| Compound | Case | Method | Remark | Result |
|---|---|---|---|---|
| Ti in place of Ru at the RuAl(110) / TaN(0001) (WC-type, Ta-terminated) coincidence interface | solute occupying the most compressed Ru site, one per 1.51 nm², surface cells matched 6:10, rotated by 24.7°, TaN strained 1.6% and -0.5% | DFT (r2SCAN) | not checked against measurements; an idealized interface, with no sites tried inside the TaN | segregation energy from a substitutional site in bulk RuAl (negative if bound) 0.51 eV |
| Mn substituting for Ru at the coincidence interface of RuAl(110) with Ti(0001) | substituting on the most compressed Ru site, one solute atom per 1.26 nm², matched at 10:18 surface cells, rotated by 5.3°, Ti strained by -2.2% and -4.2% | DFT (r2SCAN) | not checked against measurements; an idealized interface, with no sites tried inside the Ti | segregation energy from a substitutional site in bulk RuAl (negative if bound) 0.19 eV |
| Mn occupying Al sites at the coincidence-lattice interface of RuAl(110) against Si-terminated SiC(111) of the 3C polytype | 1.64 nm² of interface per solute atom, surface cell ratio 13:20, relative rotation 16.1°, residual SiC strain 0.8% / -1.3% | RPBE | not checked against measurements; an idealized interface, with no sites tried inside the SiC | segregation energy from a substitutional site in bulk RuAl (negative if bound) (most stable site) -0.02 eV |
| Mn-for-Al substitution at the Σ7 (321)[-111] STGB of CsCl-type RuAl | areal solute density 1/1.00 nm⁻² | DFT (r2SCAN) | not checked against measurements | segregation energy from a substitutional site in bulk RuAl (negative if bound) (most stable site) -0.04 eV |
| Co substituting for Ru at the coincidence interface of RuAl(110) with N-terminated TiN(111) | one solute atom per 1.64 nm², matched at 13:21 surface cells, rotated by 11.3°, TiN strained by 1.7% and -1.2% | DFT-PBEsol | not checked against measurements; an idealized interface, with no sites tried inside the TiN | segregation energy from a substitutional site in bulk RuAl (negative if bound) (most stable site) -0.48 eV |
| W substituting for Al at the metastable form of the coincidence interface of RuAl(110) with O-terminated α-quartz SiO2(0001) | one solute atom per 1.26 nm², matched at 10:6 surface cells, rotated by 0°, SiO2 strained by 1.1% and -1% | DFT (r2SCAN) | not checked against measurements; an idealized interface, with no sites tried inside the SiO2; the partner has distorted; the clean interface may be only metastable; may not be fully relaxed; the host has moments that may be an artifact; the interface was relaxed in a higher electronic state | segregation energy from a substitutional site in bulk RuAl (negative if bound) (most stable site) 0.41 eV |